DFT results

CsRb2LaF6 (space group C2/m) was studied in PET-MAD-S 1.6 (machine-learned potential), where its shear modulus (VRH average) equals 8.13 GPa, its modulus of elasticity (Hill average) equals 22.08 GPa, its Poisson's ratio (Voigt–Reuss–Hill average) equals 0.358, its longitudinal wave speed c<sub>L</sub> in a polycrystal equals 3.099 km s⁻¹, its transverse acoustic velocity v<sub>T</sub> in polycrystalline form equals 1.457 km s⁻¹ and its θ<sub>D</sub> from the mean sound velocity equals 168.9 K.
Within PET-OMat-S (machine-learned potential), Co2Pt3Ni (space group P-3m1) is found to have a shear modulus (VRH average) of 90.72 GPa, a modulus of elasticity (Hill average) of 237.1 GPa, a C<sub>11</sub> of 362.9 GPa, a C<sub>12</sub> of 147.0 GPa, a C<sub>13</sub> of 117.7 GPa and a C<sub>33</sub> of 349.8 GPa.
Within SevenNet-l3i5 (machine-learned potential), V<sub>4</sub>SnC<sub>2</sub>Se (space group #187) is found to have a shear modulus (VRH average) of 55.31 GPa, a modulus of elasticity (Hill average) of 148.8 GPa, a C<sub>11</sub> of 224.3 GPa, a C<sub>12</sub> of 123.0 GPa, a C<sub>13</sub> of 125.1 GPa and a C<sub>33</sub> of 244.9 GPa.
Within PET-OMat-S (machine-learned potential), ZrTiN (space group #12) is found to have a shear modulus (VRH average) of 74.85 GPa, a modulus of elasticity (Hill average) of 192.0 GPa, a Poisson's ratio (Voigt–Reuss–Hill average) of 0.283, a longitudinal wave speed c<sub>L</sub> in a polycrystal of 6.495 km s⁻¹, a transverse acoustic velocity v<sub>T</sub> in polycrystalline form of 3.575 km s⁻¹ and a θ<sub>D</sub> from the mean sound velocity of 486.8 K.
Within MACE-MPA-0 (machine-learned potential), TiIr<sub>4</sub>Al<sub>5</sub> (space group #123) is found to have a shear modulus (VRH average) of 93.45 GPa, a modulus of elasticity (Hill average) of 244.2 GPa, a C<sub>11</sub> of 344.5 GPa, a C<sub>12</sub> of 150.9 GPa, a C<sub>13</sub> of 174.1 GPa and a C<sub>33</sub> of 234.8 GPa.
Within SevenNet-0 (machine-learned potential), Ir5Al6 (space group Immm) is found to have a shear modulus (VRH average) of 32.04 GPa, a modulus of elasticity (Hill average) of 90.30 GPa, a Poisson's ratio (Voigt–Reuss–Hill average) of 0.409, a longitudinal wave speed c<sub>L</sub> in a polycrystal of 4.251 km s⁻¹, a transverse acoustic velocity v<sub>T</sub> in polycrystalline form of 1.669 km s⁻¹ and a θ<sub>D</sub> from the mean sound velocity of 229.7 K.
TiPd3Zn2 (space group P4/mmm) was studied in PET-OMat-S (machine-learned potential), where its shear modulus (VRH average) equals 47.13 GPa, its modulus of elasticity (Hill average) equals 127.2 GPa, its C<sub>11</sub> equals 182.8 GPa, its C<sub>12</sub> equals 109.6 GPa, its C<sub>13</sub> equals 126.4 GPa and its C<sub>33</sub> equals 176.6 GPa.
Within PET-OMAD-S+D3(BJ) (machine-learned potential), In2Sb2S3Te3 (space group R3m) is found to have a shear modulus (VRH average) of 21.79 GPa, a modulus of elasticity (Hill average) of 57.15 GPa, a C<sub>11</sub> of 88.22 GPa, a C<sub>12</sub> of 39.77 GPa, a C<sub>13</sub> of 35.88 GPa and a C<sub>33</sub> of 62.75 GPa.
Na<sub>3</sub>AsS<sub>4</sub> (space group #31) was studied in PET-OMAD-S (machine-learned potential), where its shear modulus (VRH average) equals 5.20 GPa, its modulus of elasticity (Hill average) equals 14.51 GPa, its Γ-point frequency of the computational cell's topmost phonon branch equals 414.9 cm-1, its Poisson's ratio (Voigt–Reuss–Hill average) equals 0.394, its longitudinal wave speed c<sub>L</sub> in a polycrystal equals 3.777 km s⁻¹ and its transverse acoustic velocity v<sub>T</sub> in polycrystalline form equals 1.577 km s⁻¹.
LuCuSrSe<sub>3</sub> (space group #63) was studied in PET-OMat-S (machine-learned potential), where its shear modulus (VRH average) equals 18.25 GPa, its modulus of elasticity (Hill average) equals 48.83 GPa, its Poisson's ratio (Voigt–Reuss–Hill average) equals 0.338, its longitudinal wave speed c<sub>L</sub> in a polycrystal equals 3.386 km s⁻¹, its transverse acoustic velocity v<sub>T</sub> in polycrystalline form equals 1.677 km s⁻¹ and its θ<sub>D</sub> from the mean sound velocity equals 194.2 K.
Within PET-OMat-S (machine-learned potential), Sc<sub>2</sub>Mn<sub>2</sub>FeCo<sub>3</sub>C<sub>2</sub> (space group #69) is found to have a shear modulus (VRH average) of 86.75 GPa, a modulus of elasticity (Hill average) of 224.8 GPa, a Γ-point frequency of the computational cell's topmost phonon branch of 662.7 cm-1, a mixing energy relative to ScMnCo<sub>2</sub>C and ScMnFe<sub>2</sub>C in the P4/mmm structure of -4.341 meV per atom, a Poisson's ratio (Voigt–Reuss–Hill average) of 0.296 and a longitudinal wave speed c<sub>L</sub> in a polycrystal of 6.706 km s⁻¹.
BeHg3Te4 (space group P-43m) was studied in r2SCAN meta-GGA, where its shear modulus (VRH average) equals 17.72 GPa, its modulus of elasticity (Hill average) equals 46.90 GPa, its C<sub>11</sub> equals 58.84 GPa, its C<sub>12</sub> equals 36.88 GPa, its C<sub>44</sub> equals 24.43 GPa and its Poisson's ratio (Voigt–Reuss–Hill average) equals 0.323.